Calculated properties

| Crystal | Functional | Remark | Result |
|---|---|---|---|
| In₂Te₅ bilayer | r2SCAN+rVV10 | this method failed a lab check: work of separation | separation work 0.286 J/m^2 |
| Pm-3m LaB6(111) on Fd-3m ZnGa2O4(111) | r2SCAN+rVV10 | this method failed a lab check: work of separation | interface separation energy 1.97 J/m^2 |
| Os(0001)/TaN(101̄0) (tungsten carbide type) stack | r2SCAN+rVV10 | - | work of interfacial separation per unit area 3.20 J/m^2; effective work of adhesion min(W_sep, 2γ_metal) 3.20 J/m^2; wetting angle 97 °; interfacial separation 1.90 angstrom |
| I4/mmm MoSi₂(101) on top of P6₃/mmc PdTe(101̄0) | r2SCAN+rVV10 | - | interface separation energy 1.85 J/m^2; smallest cross-interface atomic separation 2.35 angstrom; work function difference (film minus the substrate) 0.17 eV |
| R3̄ ZnPdF₆(0001) on top of P3̄m1 MgBr₂(0001) | r2SCAN+rVV10 | - | interface separation energy 0.21 J/m^2; smallest cross-interface atomic separation 3.09 angstrom; interface dipole (ID) 0.58 eV |
| P3̄1m Ta₂N(0001) on top of R3̄m Ti₅Al₂C₃(0001) | r2SCAN+rVV10 | - | interface separation energy 6.05 J/m^2; smallest cross-interface atomic separation 2.15 angstrom; work function difference (film minus the substrate) 0.04 eV |
| Ibam SiSe₂(010) on top of Pbam PbZrO₃(001) | r2SCAN+rVV10 | - | interface separation energy 0.40 J/m^2; smallest cross-interface atomic separation 3.08 angstrom; interface dipole (ID) -0.64 eV |
| Au(001)/rutile-structured IrO₂(110) stack | r2SCAN+rVV10 | - | work of interfacial separation per unit area 1.77 J/m^2; effective work of adhesion min(W_sep, 2γ_metal) 1.77 J/m^2; wetting angle 74 °; interfacial separation 1.59 angstrom |
| I4/mcm Ta₅Si₃(101) on top of P3̄m1 Cs₂PtC₂(101̄0) | r2SCAN+rVV10 | this method failed a lab check: work of separation | interface separation energy 1.17 J/m^2 |
| Pm3̄m TaIr₃(110) on top of Fm3̄m ZrN(100) | r2SCAN+rVV10 | - | interface separation energy 3.42 J/m^2; smallest cross-interface atomic separation 2.29 angstrom; work function difference (film minus the substrate) 2.50 eV |
| P4̄m2 CdZnTe₂(112) [zincblende (110)] on top of I4̄2d AgAlTe₂(110), lattice match 2 | r2SCAN+rVV10 | - | interface separation work (W_sep) 0.79 J/m^2; min. cross-interface atomic distance 2.61 angstrom; interfacial dipole step Δ_dip -0.11 eV |
| F4̄3m GaP(110) on top of R3m BaTiO₃(112̄0) | r2SCAN+rVV10 | - | interface separation energy 1.25 J/m^2; smallest cross-interface atomic separation 1.97 angstrom; interface dipole (ID) 2.18 eV |
| C2/m Ni₃Sn₄(001) on top of I4₁/amd Sn(100) | r2SCAN+rVV10 | - | interface separation energy 1.39 J/m^2; smallest cross-interface atomic separation 2.61 angstrom; work function difference (film minus the substrate) 0.36 eV |
| Cc Cu₂GeSe₃(010) on top of F4̄3m NbRuSb(110) | r2SCAN+rVV10 | - | interface separation energy 1.73 J/m^2; smallest cross-interface atomic separation 2.54 angstrom; interface dipole (ID) 0.70 eV |
| P4/nmm Ta₂Se(001) on top of F4̄3m SiC(110) | r2SCAN+rVV10 | this method failed a lab check: work of separation | interface separation energy 0.50 J/m^2 |
| Pd(111) on Si3N4(0001) (β-silicon nitride structure) | r2SCAN+rVV10 | this method failed its lab check | work of interfacial separation per unit area 2.41 J/m^2; effective work of adhesion min(W_sep, 2γ_metal) 2.41 J/m^2; wetting angle 74 ° |
| Pbcn V₂C(010) on top of I4̄2d CuInS₂(101) | r2SCAN+rVV10 | this method failed a lab check: work of separation | interface separation energy 2.75 J/m^2 |
| P4/nmm SnO(001) on P63mc GaN(11-20) | r2SCAN+rVV10 | - | interface separation energy 0.84 J/m^2; smallest cross-interface atomic separation 2.73 angstrom; interface dipole (ID) -1.09 eV |
| P4/mcc TaTe4(100) on Pnma Pd3B(110) | r2SCAN+rVV10 | - | interface separation energy 1.52 J/m^2; smallest cross-interface atomic separation 2.64 angstrom; work function difference (film minus the substrate) -0.11 eV |
| Pm3̄m SrMg(100) on top of I4̄ Cu₂ZnSnSe₄(100) | r2SCAN+rVV10 | this method failed a lab check: work of separation | interface separation energy 2.99 J/m^2 |
| Fm3̄m LaN(100) on top of I4/mcm Ba₃TiS₅(001) | r2SCAN+rVV10 | - | interface separation energy 0.57 J/m^2; smallest cross-interface atomic separation 2.80 angstrom; interface dipole (ID) -0.13 eV |
| Cmcm Pd₃S(110) on top of P4̄m2 InGaSb₂(112) [zincblende (110)] | r2SCAN+rVV10 | this method failed a lab check: work of separation | interface separation energy 2.19 J/m^2 |
| P63/mmc PtSb(10-10) on P6422 TaSi2(0001) | r2SCAN+rVV10 | - | interface separation energy 2.03 J/m^2; smallest cross-interface atomic separation 2.30 angstrom; work function difference (film minus the substrate) 0.41 eV |
| P-4m2 AlInAs2(100) [zincblende (110)] on P-4m2 AlInP2(112) [zincblende (110)], fit 4 | r2SCAN+rVV10 | - | interface separation work (W_sep) 1.94 J/m^2; min. cross-interface atomic distance 2.37 angstrom; interfacial dipole step Δ_dip 0.08 eV |